DFT results

At the r2SCAN+rVV10 level, the reaction In-O + HF → In-F + H-O of one molecule with one In-O bond in In2O3 in the amorphous state (at one 2.18 Å bond picked as typical, with the attacked In bonded to 6 O, and the leaving O to 4 In at angles of 102°, 104° and 128° to the bond) (remark: a learned potential made the glass; the molecule falls apart with no barrier) shows a calculated zone-centre energy gap of the cell at the product geometry of 0.88 eV.
According to rev-vdW-DF2//r2SCAN+rVV10, the reaction OH* + aniline → NHPh* + H2O (surface group's replacement) on hydroxylated wurtzite ZnO(0001), OH_br density = 5.6 nm⁻² (br = bridging) (1.08 nm² cell) (remark: not checked against measurements; a more strongly bound state lies off this path; the polar slab has an unscreened field; the product isn't quite the equation's) has an energy barrier measured from the adsorbed state of 0.32 eV and an overall energy barrier including desorption (largest rise from any state to a later one) of 1.65 eV.
According to r2SCAN+rVV10, layered hexagonal phase of GaN containing lithium at 12.5% and niobium at 12.5% of the cation sites, constrained to stay flat (stress-free, one quasi-random Ga36Li6Nb6N48 cell) has an average Bader charge of Ga of 1.68 e, an average Bader charge of Nb of 2.39 e, an average Bader charge of Li of 0.88 e and an average Bader charge of N of -1.67 e.
At the transition-state theory on r2SCAN+rVV10 level, tricarbonyl(cycloheptatriene)molybdenum adsorbed on a full inhibitor layer of (dimethylamino)trimethylsilane (bound by SiMe3(NMe2) + H* → SiC3H9* + C2H7N; 2.8 per nm²) on a-SiO2 with a surface OH coverage of 4.1 per nm² (1.45 nm² cell) (remark: not checked against measurements; one patch of a glass that a learned potential made; the slab has a lower form; with estimated vibrations) shows a log10 of the rate constant for non-dissociative desorption in s⁻¹ at 150 °C of 11.9.
At the rev-vdW-DF2 level, SiOH adsorbed on Si-terminated hexagonal MoSi2(10-11) shows a net atoms-in-molecules (AIM) charge of the adsorbate of 0.05 e, an adsorption-induced work function shift Δφ for a surface area of 1.07 nm² per adsorbate of -0.21 eV and a highest unscaled harmonic adsorbate frequency ω_max of 3677 cm⁻¹.
At the r2SCAN+rVV10 level, MoOCl4 on Mo(110) bearing a (2×1) half layer of O at threefold sites (coverage 0.89 per nm², intact) (remark: partly dissociated, with a bond stretched by over 18%; at best metastable, as a reacted form is lower in r2SCAN+rVV10) shows a min. d(Cl–Mo), adsorbate Cl to surface Mo of 2.50 angstrom, a min. d(Mo–O), adsorbate Mo to surface O of 2.31 angstrom, a min. d(O–Mo), adsorbate O to surface Mo of 2.05 angstrom, a largest Δr(Mo–Cl) upon adsorption of 0.470 angstrom and a largest Δr(Mo–O) upon adsorption of 0.410 angstrom.
According to RPBE, Ni diffusion along the Σ9 (114)[1-10] symmetric tilt grain boundary in bcc W (remark: the same calculation in r2SCAN missed its lab check; may depend on the cell's width) has an E_m(Ni_i) along [22-1], interstitial or interstitialcy of 4.20 eV.
According to rev-vdW-DF2, BN* on Al/Ni-terminated NiAl(110) has a minimum bond length from adsorbed-species boron to surface nickel of 1.96 angstrom, a minimum bond length from adsorbed-species boron to surface aluminum of 2.22 angstrom, a minimum bond length from adsorbed-species nitrogen to surface aluminum of 1.99 angstrom, a minimum bond length from adsorbed-species nitrogen to surface nickel of 2.00 angstrom and an intra-adsorbate B–N bond length of 1.38 angstrom.
According to a mean-field microkinetic model on optB88-vdW//rev-vdW-DF2 (worse than guessing on published processes), thermally activated (plasma-free) ALD of WSi2 on tetragonal WSi2(112) with Si termination, half-cycles in the order WCl5, SiH3N(CH3)2 (doses: 10 Pa for 2 s then 100 Pa for 10 s, with 5 s purges) (remark: this model missed its lab check; some by-products' volatility is assumed; saturation is unsure, as dense layers rebuild the surface; a dose's limit may be the assumed depth at some temperatures; near this end, the outcome rests on a by-product's vapour pressure, which is very unsure) has a minimum ALD-window substrate temperature (50–400 °C scanned) of 250 °C.
At the r2SCAN+rVV10 level, a free-standing (001) film of 8 cation layers cut from polar orthorhombic (Pca21) ZrO2 (polar axis c, with 1 × (F⁻ added on the positive face and O replaced by F on the negative face) per 27 Å² cell) (remark: not checked against measurements) shows an average cation Bader charge in cation layer 1 (counted from the positive polar surface) of 2.65 e, an average cation Bader charge in cation layer 2 (counted from the positive polar surface) of 2.68 e, an average cation Bader charge in cation layer 3 (counted from the positive polar surface) of 2.68 e, an average cation Bader charge in cation layer 4 (counted from the positive polar surface) of 2.68 e, an average cation Bader charge in cation layer 5 (counted from the positive polar surface) of 2.68 e and an average cation Bader charge in cation layer 6 (counted from the positive polar surface) of 2.68 e.
According to r2SCAN+rVV10//PBE0-D3(BJ), the gas-phase reaction SiF(CH3)3 → SiF(CH2)(CH3) + CH4 (remark: not checked against measurements) has a ΔH_r(T = 298 K) of 239.0 kJ/mol.
At the PBE0-D3(BJ) level, the gas-phase reaction InHCl2 → InHCl + Cl (remark: not checked against measurements) shows a BDE at 298 K of 378.3 kJ/mol and a ΔrS(298 K, 1 bar) of 133 J/(mol K).
At the r2SCAN on HSE06 geometries level, Ge on Al's site next to a vacancy of Al in α-Al2O3 in R-3c (charge 0, spin 1, about C1 symmetry, nucleus: Ge with 6 O at 1.84 to 1.95 Å, part of the defect, 3.81 Å from the atom with the most spin) (remark: the ground state is unsure) shows a germanium-73 quadrupole coupling constant (QCC) of -7.26 MHz and a N↑ − N↓ in the atom's Voronoi cell of 0.000 electrons.
According to CCSD(T)//PBE0-D3(BJ), the gas-phase reaction ZnCl2 + HF → ZnFCl + HCl (remark: not checked against measurements) has a 298 K reaction enthalpy of 59.9 kJ/mol.
According to r2SCAN+rVV10, a free-standing (11-20) film of 10 cation layers cut from wurtzite (P63mc) GaN (with 4 H2O taken up on each face per 29 Å² cell) (remark: not checked against measurements) has an energy above the bulk hexagonal wurtzite phase (P63mc) plus free H2O at 0 K of -279.1 meV per cation.
According to r2SCAN+rVV10//rev-vdW-DF2, the reaction CH3CH2OH* → CH2CH2OH* + H* on Rh(111) precovered with 9.9 CO per nm² (1.01 nm² cell) (remark: the same calculation in rev-vdW-DF2 missed its lab check on clean surfaces' barriers; any barrier to entering the layer is left out; the slab's lower magnetic state isn't used) has an E_TS relative to the gas-phase reactant of -0.16 eV.
At the transition-state theory on r2SCAN+rVV10 level, the reaction Si-O + NH3 → Si-NH2 + H-O of one molecule with one Si-O bond in borophosphosilicate glass with three B and two P to 14 Si (modelled as Si28B6P4O75) (at one 1.66 Å bond picked for a low transition state, with the attacked Si bonded to 4 O, and the leaving O to 1 P and 1 Si at an angle of 123° to the bond) (remark: not checked against measurements; the glass is a bond-switching model; other bonds change too; includes a lasting rearrangement of the glass; no tunnelling or back reaction) shows a decadic logarithm of the rate in s⁻¹, normalised per bond, with the dissolved molecules in equilibrium with 1 bar of gas at 400 °C of 3.4 and a decadic logarithm of the rate in s⁻¹, normalised per bond, with the dissolved molecules in equilibrium with 1 bar of gas at 900 °C of 4.4.
At the LAK on r2SCAN geometries level, an O atom (bonded to 1 In, 1 Ga and 2 Zn at 1.93 to 2.11 Å) in amorphous InGaZnO_x (In/Ga/Zn molar ratio 1/2/1) (defect-free, quenched sample 2) (remark: such values missed their lab check; a learned potential made the glass) shows a ¹⁷O quadrupolar coupling constant C_Q of -2.06 MHz.
According to LAK on r2SCAN geometries, an O atom (bonded to 3 In; 3.13 Å from the defect) at an O vacancy holding one H (charge -1; as H on metal; the missing O was bonded to 2 In, 1 Ga and 1 Zn; nearest metals Ga at 2.1 Å, In at 2.1 Å, Zn at 2.4 Å, In at 2.5 Å and In at 3.6 Å) in amorphous InGaZnO_x (In/Ga/Zn molar ratio 3/2/1) (remark: such values missed their lab check; a learned potential made the glass; metals trap two of the electrons, and in HSE06 such forms are almost never as stable as charge +1; includes a lasting rearrangement of the glass) has a ¹⁷O quadrupolar coupling constant C_Q of 4.07 MHz.
At the B3LYP-D4/C-PCM with no outer waters level, [Ru(C3H3O4)(H2O)4]²⁺ in aqueous solution (octahedral, doublet, ligand bound by 2 carboxyl O, protonated at carboxyl O; ligand, in any protonation state: malonate) shows a distance from the most positive H to its bonded O atom of 0.974 angstrom, a zero-point energy of 447.8 kJ/mol and a ruthenium coordination number (CN) of 6.
According to HSE06 on r2SCAN+rVV10 geometries, planar-constrained hexagonal h-Al0.67Sc0.33N with 16.7% of the cations replaced by La (stress-free, one quasi-random Al24Sc16La8N48 cell) (remark: not checked against measurements) has a valence band top measured from that of the wurtzite phase, using anion alignment of 0.55 eV and a CBM offset from the wurtzite phase with alignment at the anions of -0.57 eV.
At the ωB97M-V//PBE0-D3(BJ) level, the gas-phase reaction Sn(OEt)2 → Sn(OEt) + OEt (remark: not checked against measurements) shows a BDE at 298 K of 337.8 kJ/mol, a reaction Gibbs free energy at 298 K and 1 bar of 282 kJ/mol, a reaction Gibbs free energy at 500 K and 1 bar of 241 kJ/mol and a reaction Gibbs free energy at 700 K and 1 bar of 201 kJ/mol.
At the spin-polarized r2SCAN+rVV10 on geometries relaxed without spin level, a short-circuited capacitor of tetragonal P42/nmc Hf0.5Zr0.5O2(100) with Ti-terminated TiN(111) electrodes (8 cation planes thick, ordered alloy, clamped to the polar phase's lattice, pseudocubic indices, fourfold axis in the plane along the polar phase's long axis, rock-salt TiN strained to fit the film, abrupt single-domain model) (remark: not checked against measurements; the reference film became distorted at an interface) shows a relative energy (same capacitor with a polar film = 0) of 29 meV per formula unit.
According to rev-vdW-DF2, I-substituted NiSi2(111) (Si-terminated, one Si → I, site depth 4.6 Å) has a height of the iodine atom over the uppermost atoms of the pristine surface of -4.49 angstrom, an I displacement from the ideal lattice site of 0.12 angstrom, a minimum I–Ni interatomic distance of 2.50 angstrom, a minimum I–Si interatomic distance of 2.89 angstrom, a net charge on iodine (Bader partitioning) of 0.00 e and a maximum host-atom displacement of 0.31 angstrom.